DFT results

When AuSr (space group Cmcm) is calculated with r2SCAN meta-GGA, the elastic constant (C11) is 60.1 GPa, the elastic constant (C12) is 27.7 GPa, the elastic constant (C13) is 35.2 GPa, the elastic constant (C22) is 69.4 GPa, the elastic constant (C23) is 32.9 GPa and the elastic constant (C33) is 66.5 GPa.

We ran r2SCAN meta-GGA on In₂Ba₂O₅ (space group I4̄2m) and found that its elastic constant (C11) is 153 GPa, its elastic constant (C12) is 59.0 GPa, its elastic constant (C13) is 84.4 GPa, its elastic constant (C33) is 117 GPa, its elastic constant (C44) is 39.0 GPa and its elastic constant (C66) is 35.6 GPa.

When GaIn₂Ir₂NiTi₃ (space group Amm2) is calculated with r2SCAN meta-GGA, the elastic constant (C44) is 72.5 GPa, the elastic constant (C55) is 95.8 GPa and the elastic constant (C66) is 84.9 GPa.

We ran r2SCAN+rVV10 on C₈H₆ClN₃O₂S₄ (space group P1̄) and found that its elastic constant (C24) is -1.0 GPa, its elastic constant (C25) is 1.2 GPa, its elastic constant (C26) is -6.4 GPa, its elastic constant (C34) is -0.4 GPa, its elastic constant (C35) is 3.4 GPa and its elastic constant (C36) is -4.1 GPa.

We ran r2SCAN meta-GGA on GaAu₄Cu₅ (space group P1̄) and found that its elastic constant (C45) is 5.3 GPa, its elastic constant (C46) is 5.4 GPa and its elastic constant (C56) is 11.2 GPa.

We ran r2SCAN meta-GGA on Ga₃Ta₅ (space group I4/mcm) and found that its elastic constant (C11) is 372 GPa, its elastic constant (C12) is 100 GPa, its elastic constant (C13) is 136 GPa, its elastic constant (C33) is 303 GPa, its elastic constant (C44) is 107 GPa and its elastic constant (C66) is 114 GPa.

When Y₅BS₄ (space group I4/m) is calculated with r2SCAN meta-GGA, the elastic constant (C11) is 194 GPa, the elastic constant (C12) is 46.0 GPa, the elastic constant (C13) is 29.0 GPa, the elastic constant (C33) is 235 GPa, the elastic constant (C44) is 49.9 GPa and the elastic constant (C66) is 62.9 GPa.

When FeMg₂SbO₆ (space group P2₁/m) is calculated with r2SCAN+U, the elastic constant (C11) is 283 GPa, the elastic constant (C12) is 104 GPa, the elastic constant (C13) is 114 GPa, the elastic constant (C22) is 314 GPa, the elastic constant (C23) is 114 GPa and the elastic constant (C33) is 358 GPa.

When K₃Nd(C₂O₄)₃·3H₂O (space group P1̄) is calculated with r2SCAN+rVV10, the elastic constant (C45) is 1.0 GPa, the elastic constant (C46) is 3.3 GPa and the elastic constant (C56) is 3.8 GPa.

When Ga₅Co₂Sr (space group Immm) is calculated with r2SCAN meta-GGA, the elastic constant (C11) is 136 GPa, the elastic constant (C12) is 45.6 GPa, the elastic constant (C13) is 11.0 GPa, the elastic constant (C22) is 144 GPa, the elastic constant (C23) is 48.2 GPa and the elastic constant (C33) is 106 GPa.

When SnAu₄ (space group C2/m) is calculated with r2SCAN meta-GGA, the elastic constant (C46) is -6.4 GPa.

When Mg6Cu16Si7-type Ni₁₆Nb₆Ge₇ is calculated with r2SCAN meta-GGA, the elastic constant (C11) is 344 GPa, the elastic constant (C12) is 155 GPa and the elastic constant (C44) is 98.2 GPa.

When VO₂ (space group C2/m) is calculated with r2SCAN+U, the elastic constant (C46) is -6.7 GPa.

We ran r2SCAN meta-GGA on Zr2SnGeTe2 (space group P-4m2) and found that its elastic constant (C11) is 161 GPa, its elastic constant (C12) is 64.8 GPa, its elastic constant (C13) is 57.1 GPa, its elastic constant (C33) is 142 GPa, its elastic constant (C44) is 62.1 GPa and its elastic constant (C66) is 84.3 GPa.

When Ga₂In₂Sr (space group I4/mmm) is calculated with r2SCAN meta-GGA, the elastic constant (C11) is 70.6 GPa, the elastic constant (C12) is 45.4 GPa, the elastic constant (C13) is 28.4 GPa, the elastic constant (C33) is 100 GPa, the elastic constant (C44) is 29.0 GPa and the elastic constant (C66) is 24.9 GPa.

We ran r2SCAN+rVV10 on BiYRb₂Se₄ (space group P2/m) and found that its elastic constant (C46) is 12.3 GPa.

We ran r2SCAN+rVV10 on Pd₂CsCl₅ (space group Pnma) and found that its elastic constant (C11) is 23.4 GPa, its elastic constant (C12) is 11.5 GPa, its elastic constant (C13) is 16.6 GPa, its elastic constant (C22) is 27.7 GPa, its elastic constant (C23) is 16.1 GPa and its elastic constant (C33) is 18.1 GPa.

We ran r2SCAN+rVV10 on BaHgS2 (space group Pmc21) and found that its elastic constant (C11) is 72.6 GPa, its elastic constant (C12) is 29.9 GPa, its elastic constant (C13) is 26.2 GPa, its elastic constant (C22) is 64.1 GPa, its elastic constant (C23) is 33.0 GPa and its elastic constant (C33) is 66.9 GPa.

We ran r2SCAN+U on SrMgCoP₂O₈ (space group P1̄) and found that its elastic constant (C44) is 56.6 GPa, its elastic constant (C55) is 47.8 GPa, its elastic constant (C66) is 52.7 GPa, its elastic constant (C14) is 9.3 GPa, its elastic constant (C15) is 16.7 GPa and its elastic constant (C16) is 7.5 GPa.

We ran r2SCAN meta-GGA on IrNb₂B₂ (space group Immm) and found that its elastic constant (C11) is 459 GPa, its elastic constant (C12) is 222 GPa, its elastic constant (C13) is 204 GPa, its elastic constant (C22) is 537 GPa, its elastic constant (C23) is 152 GPa and its elastic constant (C33) is 495 GPa.

When LiGa(BO₃)(OH)·H₂O (space group Cc) is calculated with r2SCAN+rVV10, the elastic constant (C44) is 8.6 GPa, the elastic constant (C55) is 10.8 GPa, the elastic constant (C66) is 43.3 GPa, the elastic constant (C15) is -3.2 GPa, the elastic constant (C25) is -1.8 GPa and the elastic constant (C35) is -2.8 GPa.

When weberite-type InMgAg₂F₇ is calculated with r2SCAN meta-GGA, the elastic constant (C11) is 141 GPa, the elastic constant (C12) is 67.8 GPa, the elastic constant (C13) is 53.5 GPa, the elastic constant (C22) is 104 GPa, the elastic constant (C23) is 55.7 GPa and the elastic constant (C33) is 86.7 GPa.

When ordered Mg₀.₅Hg₀.₅Se (space group Cm) is calculated with r2SCAN+rVV10, the elastic constant (C44) is 12.4 GPa, the elastic constant (C55) is 33.7 GPa, the elastic constant (C66) is 15.4 GPa, the elastic constant (C15) is 20.3 GPa, the elastic constant (C25) is -0.1 GPa and the elastic constant (C35) is 33.1 GPa.

When Ca3La2 (space group R-3m) is calculated with r2SCAN meta-GGA, the elastic constant (C11) is 42.8 GPa, the elastic constant (C12) is 14.5 GPa, the elastic constant (C13) is 5.0 GPa, the elastic constant (C33) is 47.4 GPa, the elastic constant (C44) is 8.9 GPa and the elastic constant (C14) is -6.0 GPa.